ordered PbHf0.5Ti0.5O3 [P4mm] (-1% (001) biaxial strain) was studied in SCAN, where its hole conductivity effective mass (directional harmonic mean) equals 0.522 m_e, its strain-induced change in total energy equals 1.596 meV atom⁻¹ and its avg. in-plane stress (+ = tension) equals -2.167 GPa.

As measured, GaN (hexagonal, P63mc) has a hole mass of 0.8 m_e (300 K). zinc blende GaN was studied in TPSS, where its hole conductivity effective mass (directional harmonic mean) equals 0.322 m_e.